Calculated properties

With revTPSS, we obtain for Al2Ta3SiC5 in #1 a DOS within ~0.4 eV of E_F of 0.331 states/eV per atom.

Calculations on the point defect V_Ru[0] in Al2RhRu in #123 (32 atoms per supercell) with GGA-PBEsol yield a DOS within ~0.4 eV of E_F of 0.383 states/eV per atom.

Calculations on AlIn3 in Pm-3m with LDA yield a formation energy of 0.1 eV/atom.

Calculations on the (110) surface of GeSiO4 in C2221 (15.2 Å film) with HSE06@PBE yield a computed electronic band gap of 6.0 eV.